Calculations on C8H7ClO3 (P21) with r2SCAN+rVV10 yield an average Bader charge of C of 0.28 e, an average Bader charge of H of 0.24 e, an average Bader charge of O of -1.22 e and an average Bader charge of Cl of -0.26 e.
With r²SCAN, we obtain for La3Y2TaN6 (lanthanum yttrium tantalum nitride) (No. 12) an average Bader charge of La of 1.58 e, an average Bader charge of Y of 1.92 e, an average Bader charge of Ta of 2.45 e and an average Bader charge of N of -1.84 e.
Calculations on BrLa2NO (No. 12) with r²SCAN yield an average Bader charge of La of 1.94 e, an average Bader charge of O of -1.38 e, an average Bader charge of N of -1.69 e and an average Bader charge of Br of -0.81 e.
Calculations on Ca3PdZn2 intermetallic (No. 62) with r²SCAN yield an average Bader charge of Ca of 1.31 e, an average Bader charge of Pd of -1.55 e and an average Bader charge of Zn of -1.19 e.
With r2SCAN+rVV10, we obtain for BaCaCdSb2 (barium calcium cadmium antimonide) (No. 36) an average Bader charge of Ba of 1.32 e, an average Bader charge of Ca of 1.40 e, an average Bader charge of Cd of 0.11 e and an average Bader charge of Sb of -1.42 e.
With r²SCAN, we obtain for CLiNaO3 (No. 1) an average Bader charge of Na of 0.89 e, an average Bader charge of Li of 0.90 e, an average Bader charge of C of 2.36 e and an average Bader charge of O of -1.38 e.
With r2SCAN+U, we obtain for Li2NpMo2O10 (lithium neptunium molybdenum oxide) (No. 2) an average Bader charge of Li of 0.92 e, an average Bader charge of Np of 2.95 e, an average Bader charge of Mo of 2.79 e and an average Bader charge of O of -1.04 e.
With r²SCAN, we obtain for Ca2NiPtZn intermetallic (No. 44) an average Bader charge of Ca of 1.33 e, an average Bader charge of Ni of -0.76 e, an average Bader charge of Pt of -1.66 e and an average Bader charge of Zn of -0.23 e.
With r²SCAN, we obtain for LaRhF6 (Fm-3m) an average Bader charge of La of 2.41 e, an average Bader charge of Rh of 1.75 e and an average Bader charge of F of -0.69 e.
With r2SCAN+rVV10, we obtain for As3BaSi (No. 1) an average Bader charge of Ba of 1.41 e, an average Bader charge of Si of 1.18 e and an average Bader charge of As of -0.86 e.
With r2SCAN+rVV10, we obtain for AgAlSTe (No. 24) an average Bader charge of Ag of 0.31 e, an average Bader charge of Al of 2.20 e, an average Bader charge of Te of -1.10 e and an average Bader charge of S of -1.41 e.
Calculations on NdNiSb2 (P4/nmm) with r²SCAN yield an average Bader charge of Nd of 1.54 e, an average Bader charge of Ni of -0.34 e and an average Bader charge of Sb of -0.60 e.
With r²SCAN, we obtain for LaAgZnGe2 (I-4m2) an average Bader charge of La of 1.52 e, an average Bader charge of Ag of -0.34 e, an average Bader charge of Zn of 0.17 e and an average Bader charge of Ge of -0.67 e.
With r²SCAN, we obtain for LaPdAg intermetallic (No. 189) an average Bader charge of La of 1.50 e, an average Bader charge of Pd of -1.00 e and an average Bader charge of Ag of -0.49 e.
With r²SCAN, we obtain for SSeU (No. 62) an average Bader charge of U of 2.08 e, an average Bader charge of Se of -1.01 e and an average Bader charge of S of -1.07 e.
With r²SCAN, we obtain for LaAgAl (C2/m) an average Bader charge of La of 1.39 e, an average Bader charge of Ag of -1.23 e and an average Bader charge of Al of -0.16 e.
With r²SCAN, we obtain for CaRhIn (P-62m) an average Bader charge of Ca of 1.34 e, an average Bader charge of Rh of -1.37 e and an average Bader charge of In of 0.03 e.
With r²SCAN, we obtain for Y2Ni2Ga (Cmmm) an average Bader charge of Y of 1.58 e, an average Bader charge of Ni of -1.05 e and an average Bader charge of Ga of -1.06 e.
With r²SCAN, we obtain for Ca2FeH6 (calcium iron hydride) (No. 225) an average Bader charge of Ca of 1.49 e, an average Bader charge of Fe of 0.34 e and an average Bader charge of H of -0.55 e.
Calculations on VCoP2 (vanadium cobalt phosphide) (No. 26) with r²SCAN yield an average Bader charge of V of 1.16 e, an average Bader charge of Co of 0.22 e and an average Bader charge of P of -0.69 e.
With r²SCAN, we obtain for PrPt intermetallic (No. 63) an average Bader charge of Pr of 1.56 e and an average Bader charge of Pt of -1.56 e.
Calculations on YNb2Ru2 (I4/mmm) with r²SCAN yield an average Bader charge of Y of 1.70 e, an average Bader charge of Nb of 0.84 e and an average Bader charge of Ru of -1.69 e.
Calculations on TaNb2Ge (tantalum niobium germanide) (No. 82) with r²SCAN yield an average Bader charge of Ta of 0.33 e, an average Bader charge of Nb of 0.56 e and an average Bader charge of Ge of -1.45 e.
With r²SCAN, we obtain for PdV2S5 (palladium vanadium sulfide) (No. 12) an average Bader charge of Pd of 0.34 e, an average Bader charge of V of 1.52 e and an average Bader charge of S of -0.68 e.